Formula; System; Functional; Remark; ¹⁷O isotropic hyperfine coupling constant [MHz]; Oxygen-17 principal hyperfine parameter A of smallest magnitude [MHz]; ¹⁷O hyperfine coupling Ayy (intermediate-magnitude principal value) [MHz]; Largest-magnitude principal value of the ¹⁷O hyperfine tensor [MHz]
amorphous In-Ga-Zn oxide (In:Ga:Zn = 4:1:1); "O atom (neighbours Ga at 1.85 Å (which has 4 O), Zn at 2.00 Å (5 O), In at 2.24 Å (5 O); 2.35 Å from the defect) at an O vacancy with one H 4.0 Å away (charge 0; as H on metal; the missing O was bonded to 3 In and 1 Ga; the metals nearest to the vacant site are In at 1.8 Å, In at 1.9 Å, In at 2.5 Å, In at 3.3 Å and In at 3.4 Å)"; r²SCAN; "not checked against measurements; a learned potential made the glass; it may ionize in a larger cell; this form is never the stable one in HSE06"; -59.2; -47.5; -47.7; -82.4